Calculated properties

When a CuZn$_{3}$Ga(110) slab in Cmcm (8.1 Å thick film) is calculated with GGA-PBEsol, the work function is 4.30 eV.

When Nb$_{2}$MoSe$_{2}$Te$_{4}$ in P3m1 is calculated with r²SCAN, the density of states within about 0.4 eV of the Fermi level is 0.593 states/eV per atom.

We ran SCAN+rVV10 on Mg3RhZn8 in R3m (remark: doubtful: it includes the strain energy of another functional's geometry) and found that its energy of formation is -0.25 eV/atom.

We ran HSE on Mn substituting for Co in Sr2CoTaO6 in Fm-3m (1 in 4) (remark: doubtful: the cells may be in different spin or electronic states, so their differences needn't come from the stated change) and found that its computed gap between filled and empty levels is 0.000 eV.

We ran r²SCAN on Pt$_{2}$AuCu$_{5}$ in I4/mmm and found that its density of states within about 0.4 eV of the Fermi level is 0.391 states/eV per atom.

When Ti$_{5}$Mn$_{4}$Co in P4/mmm is calculated with r²SCAN (remark: doubtful), the lattice constant a is 2.994 Å, the lattice constant c is 14.95 Å, the density is 6.419 g/cm³, the mean distance to the nearest neighbour is 2.579 Å and the shortest distance between two atoms is 2.563 Å.

We ran PET-OMat-S (machine-learned potential) on a TiMoC$_{2}$(10$\bar{1}$0) slab in R$\bar{3}$m (3.5 Å thick film) and found that its surface energy is 2.48 J/m2.

We ran HSE on the (110) surface of ZrTi3V2C6 in C2/m (8.7 Å film) and found that its work function is 3.85 eV.